Computed values

Formula  Space group  Case  Theory  Remark  Result
zincblende AlAs  F-43m  S at the As position, charge state +1  r²SCAN  such values missed their lab check; one k-point can split like atoms by about 0.3 eV  As 3d core-electron binding energy shift ΔCEBE referenced to defect-free bulk (initial-state model, mean of 11 atoms at a distance of 4.0 Å from the defect centre) 0.36 eV
cubic GaAs  -  complex of Sn at the Ga position and antisite As on the Ga sublattice, charge state +1  r²SCAN  such values missed their lab check; one k-point can split like atoms by about 0.3 eV  initial-state As 3d core-level binding energy shift relative to the pristine crystal, averaged over 2 atoms at 5.5 Å from the defect center (lower value of 2 inequivalent site types at that distance) 0.19 eV; initial-state chemical shift of the arsenic 3d binding energy, referenced to the perfect lattice, for the atom with the higher value of 2 distinct kinds lying 5.5 Å from the centre of the defect 0.39 eV